LiB7 (#65) was studied in DFT-PBE, where its magnetic moment equals 0.0 μB per atom. Within r2SCAN+rVV10, NiY6Cl10 (#2) is found to have a calculated VBM–CBM gap of 0.5 eV. Cr2Ba2RbF11 (#139) was studied in r2SCAN+U+rVV10, where its crystallographic density D_x equals 4.27 g/cm3 and its signed distance to the hull of all other phases (positive above) equals 12 meV atom⁻¹. Within r2SCAN+rVV10, FeCl3 (#58) is found to have an enthalpy of formation of -1.1 eV per atom. Experimentally, FeCl3 (R-3) has a formation enthalpy of -399 kJ/mol, or -1.03 eV/atom (298 K). Within DFT (r2SCAN), CuNi2Ca2Si4 (#63) is found to have a mean atomic volume of 16 A^3/atom. Ir3La2Si (#166) was studied in DFT-PBE, where its G equals 35.9 GPa and its elastic modulus equals 100 GPa. PdNdKO3 (#12) was studied in DFT-PBE, where its enthalpy of formation equals -1.9 eV per atom. Within DFT (r2SCAN), 2H-SnS2 (P-3m1) is found to have a crystallographic density D_x of 4.14 g/cm3 and a cohesive energy per atom of 3.55 eV per atom. When it is measured, the density is 4.5 g/cm³ (288 to 298 K) and the cohesive energy is 3.49 eV per atom (heats of formation). Within r2SCAN+rVV10, SnK2GeF6 (#6) is found to have a mean atomic volume of 18 A^3/atom. Within PBEsol, quasi-harmonic to first order, Ti5Mo5Ge2B4 (Cm) is found to have a direction-averaged linear CTE at 300 K from PBEsol of 5.9 ppm/K, a PBEsol mean coefficient of linear thermal expansion (CLTE) between 300 and 1000 K of 6.8 ppm/K and a thermodynamic Gruneisen parameter γ_th from PBEsol at T = 300 K of 1.43. NiB2S2 (#164) was studied in DFT-PBE, where its incompressibility equals 136 GPa. Within r2SCANh, Ba3PoO6 (P21/c) is found to have a mean atomic volume of 18 A^3/atom. Co3TiO5 (C2) was studied in r2SCAN+U, where its calculated smallest direct gap equals 2.13 eV. Within r2SCAN+rVV10, Pb2Pt5O12 (R-3) is found to have a magnetic moment of 0.0 μB per atom. Within DFT-PBE, Ca2CoReO6 (P21/c) is found to have a magnetic moment of 0.0 μB per atom. WBO3 (#167) was studied in DFT (r2SCAN), where its crystallographic density D_x equals 8.03 g/cm3, its signed distance to the hull of all other phases (positive above) equals 326 meV atom⁻¹ and its cohesive energy per atom equals 6.43 eV per atom. double perovskite MoMnBa2O6 (#225) (start: r²SCAN) was studied in spin-polarised G₀W₀@r2SCAN (with PBEsol+U's spin-orbit coupling added), where its E_g (r²SCAN+G₀W₀+SOC) equals 2.03 eV, its energy separation between spin-up and spin-down conduction band minima from single-shot GW on r2SCAN with SOC equals 0.00 eV and its energy of the lowest unoccupied d level above the conduction band minimum (G0W0 on r2SCAN, with SOC) equals 0.00 eV. Within r2SCAN+rVV10, ZrCuRbS3 (#65) is found to have an enthalpy of formation of -1.5 eV per atom. Within DD-r2SCANH with spin-orbit coupling, LaKF4 (#141) is found to have a bandgap difference (lowest direct − fundamental, DD-r2SCANH) of 0.00 eV. Rh2MnTeSe3 (#166) was studied in r2SCAN+rVV10, where its crystallographic density D_x equals 6.90 g/cm3, its signed distance to the hull of all other phases (positive above) equals 58 meV atom⁻¹ and its cohesive energy per atom equals 4.24 eV per atom. FeU2P2 (#194) was studied in DFT (r2SCAN) (remark: the magnetic order is undecided), where its magnetic moment equals 0.0 μB per atom. MoSiO5 (#85) was studied in hybrid DFT (HSE06), where its calculated VBM–CBM gap equals 3.7 eV. Zr2BrCl5 (Amm2) was studied in hybrid DFT (HSE06), where its calculated smallest direct gap equals 1.18 eV. Within hybrid DFT (HSE06), CdInGaTe4 (I-4) is found to have an enthalpy of formation of -0.5 eV per atom.